- monoclinic ZrO2 [P2_1/c], Ga_{Zr}–F_{O} center, 0 charge state, on the oxygen site with 3 zirconium neighbors between 2.05 and 2.16 Å: DFT (r2SCAN) Bader charge of O (one atom 4.9 Å from the defect's centre) -1.36 e, Bader charge of O (one atom 5.0 Å from the defect's centre) -1.36 e, Bader charge of O (one atom 5.2 Å from the defect's centre) -1.35 e, Bader charge of O (one atom 5.3 Å from the defect's centre) -1.31 e
- ZnTe [F-43m], substitutional Na on the Zn site at the Zn-core 30° Shockley partial, Burgers vector 1/6⟨112⟩, line along ⟨110⟩, glide plane (111), core structure: glide set, unreconstructed, one defect per 17.3 Å of line: DFT (r2SCAN) distance from Na to its nearest atom (in the bulk, charge -1) 2.87 Å, Löwdin charge of Na (in the bulk, charge -1) 0.58 e